Simulation summary

crystal	space group	system	method	result
Sn2CuBa	Cmcm, #63	(001) face, outermost layer Sn2CuBa, subsurface Sn2CuBa	r²SCAN	outward displacement of the outermost Ba atoms relative to the slab centre 0.18 Å; outward displacement of the outermost Cu atoms relative to the slab centre -0.25 Å
YRu2Si2	I4/mmm	(101) surface, ending in Si over Ru	r²SCAN	outward displacement of the outermost Si atoms relative to the slab centre -0.04 Å
AlFe2	P-3m1, #164	(10-10) face, outermost layer a half layer of Al, subsurface Fe	r²SCAN	outward displacement of the outermost Al atoms relative to the slab centre -0.08 Å
Sc8Ru2Ga	Imm2	(100) surface, ending in Sc8Ru2Ga over Sc8Ru2Ga	r²SCAN	outward displacement of the outermost Ru atoms relative to the slab centre -0.46 Å; outward displacement of the outermost Ga atoms relative to the slab centre -0.18 Å